{"compound": "Ga6IrTeSe", "space_group": "P-6, No. 174", "method": "GGA-PBEsol", "energy relative to the ordered P-62c structure [meV atom⁻¹]": 3.777}